Calculated properties

compound; symmetry; theory; result
CaSn4Sr; F-43m, no. 216; r2SCAN; compression modulus 42 GPa
Sr6ZnTc2O12; C2/m; r2SCAN; electron effective mass m* 2.00 m0
BeCoFeV; F-43m, no. 216; r2SCAN; electron effective mass m* 1.10 m0
MgO9Sr3Ta2; P-3m1, no. 164; r2SCAN; electron effective mass m* 0.80 m0
Ba2IrAgN; P4/mmm; r2SCAN+rVV10; "imaginary dielectric function ε2 (interband only) at 0.5 eV 4.7; imaginary dielectric function ε2 (interband only) at 0.75 eV 0.89; imaginary dielectric function ε2 (interband only) at 1 eV 6.4; imaginary dielectric function ε2 (interband only) at 1.25 eV 11; imaginary dielectric function ε2 (interband only) at 1.5 eV 20; imaginary dielectric function ε2 (interband only) at 2 eV 11"
IrO12P3Ta; P1, no. 1; HSE06; calculated Eg^dir 1.69 eV
Ca2CrO8Ta2; P-1, no. 2; r2SCAN+U; "elastic modulus c11 247 GPa; elastic modulus c12 107 GPa; elastic modulus c13 70.1 GPa; elastic modulus c22 146 GPa; elastic modulus c23 60.1 GPa; elastic modulus c33 133 GPa"
GeSU; P4/nmm, no. 129; HSE06; calculated electronic band gap 0.0 eV